* amorphous In-Ga-Zn-O (In:Ga:Zn = 4:2:3), Ga atom (bonded to 4 O at 1.81 to 1.92 Å) (the higher in coupling of 2 such), defect-free, melt-quenched sample 4: LAK on r²SCAN geometries (remark: such values missed their lab check; a learned potential made the glass) quadrupole coupling C_Q of ⁷¹Ga 20.4 MHz
* interstitial H near the interface of SiO2 on the polar faces of GaN, site in GaN, distance to interface 1 = 5.0 Å, GaN(0001) of Ga polarity next to SiO2, q = +1: bound to 1 N, q = -1: bound to 3 Ga: HSE06 (remark: one site in one model; this method missed its lab check; includes rebonding) mass-weighted displacement ΔQ between the charge states (+1/-1) 8.6 amu^½ Å
* amorphous indium gallium oxide (In:Ga = 1:2 in atomic ratio) with interstitial hydrogen, 180-atom model no. 8: DD-PBE0 + transition-state theory with r²SCAN prefactors (remark: a learned potential made the glass; the activation energy is too high, to judge by measurements) log10 of the defect's diffusivity in cm²/s (charge +1, at 100 °C) -23.9, log10 of the defect's diffusivity in cm²/s (charge +1, at 200 °C) -19.0, log10 of the defect's diffusivity in cm²/s (charge +1, at 300 °C) -15.8, log10 of the defect's diffusivity in cm²/s (charge +1, at 400 °C) -13.6
* amorphous hydrogenated silicon carbonitride (a-SiCN:H) containing 39 at.% hydrogen (Si36N22C28H54 model), reaction Si-CH3 + H2S → Si-SH + CH4 of one molecule with one Si-CH3 bond, attack on Si bonded to 2 N and 2 C, cleaving one typical 1.86 Å bond to C that carries 3 H and 1 Si, at 110°, 111° and 112° to that bond: rev-vdW-DF2 on r²SCAN+rVV10 geometries (remark: the same calculation in r2SCAN+rVV10 missed its lab check on reaction energies; the glass is a bond-switching model) reaction energy (from the free gas and the empty glass, with the by-product removed to the gas, negative if favourable) -0.81 eV